First-principles data

crystal  symmetry  method  silicon 3p occupation number per atom  E_F-referenced center of mass of the occupied Si 3p partial DOS [eV]  selenium 4p occupation number per atom  E_F-referenced center of mass of the occupied Se 4p partial DOS [eV]  fluorine 2p occupation number per atom  E_F-referenced center of mass of the occupied F 2p partial DOS [eV]
SiSe2F5  C2/m  r2SCAN+rVV10  0.6  -7.30  3.4  -3.60  5.6  -4.81